[DFT-r2SCAN] CsMo6Te7 (R-3): density = 6.57 g/cm³, energy above competing phases = -1 meV/atom, cohesive energy = 4.07 eV/atom, states at Fermi level = 0.31 per eV per atom
[r²SCAN+U] NiSeO4 (Cmcm): formation energy = -1.0 eV/atom
[DFT-r2SCAN] rocksalt LaP (Fm3̄m): bulk modulus = 76 GPa [lab value: bulk modulus = 67 GPa]
[DFT-r2SCAN] Bi₂CoHo₆ (P6̄2m): bulk modulus = 62 GPa